{"formula": "Ca6STeSe4", "sg": "C2/m", "xc": "SCAN", "theoretical band-gap energy [eV]": 2.3}
{"formula": "MnP-type PdSi", "case": "ε_biax = -3% in the (001) plane", "measured": "unstrained PdSi (B31, Pnma): band gap = 0 eV (a metal, no gap)", "xc": "LDA", "theoretical band-gap energy [eV]": 0.0}
{"formula": "Br3ClGeRb2", "sg": "Immm, no. 71", "xc": "PBEsol", "theoretical band-gap energy [eV]": 1.1}
{"formula": "ordered Sn0.5Ge0.5O2", "sg": "Pnc2, no. 30", "xc": "HSE06", "theoretical band-gap energy [eV]": 3.3}